Computed values

Calculations on KRhTe2 (R-3m) with r2SCAN yield a net magnetization of 0.00 μB per atom.
With PBE, we obtain for K2Zr3H14 (R-3m) an enthalpy of formation of -0.20 eV atom⁻¹.
With r2SCAN, we obtain for MgRh2Pb (Fm-3m) an enthalpy of formation of -0.36 eV atom⁻¹.
Calculations on CuFeVO5 (C2/c) with r2SCAN+U yield a maximum local magnetic moment of 3.97 Bohr magnetons, a magnetization of 0.00 T and an energy change from FM to the most stable non-FM ordering of -71.2 meV per magnetic atom.